Calculated properties

Compound  Symmetry  Method  Volume-normalized absorption cross section of a small nanosphere in water (400–700 nm) [μm²/μm³]  Volume-normalized absorption cross section of a small nanosphere in water (700–1350 nm) [μm²/μm³]
CaPd2Ga2  P4/nmm  DFT (r2SCAN)  32  3.7
La2Y  R-3m  DFT (r2SCAN)  17  3.8
Fe6Co2N  I4/mmm  DFT (r2SCAN)  13  4.6
hexagonal TmFe4B  P6/mmm, hexagonal  DFT (r2SCAN)  15  4.4
monoclinic Au8Zn3  C2/m, monoclinic  DFT (r2SCAN)  26  1.8
tetragonal RuRh4Ga5  P4/mmm, tetragonal  DFT (r2SCAN)  15  6.9
D023 MgAg3  I4/mmm, tetragonal  DFT (r2SCAN)  28  0.66
orthorhombic CaAuGa  Imm2, orthorhombic  DFT (r2SCAN)  20  4.5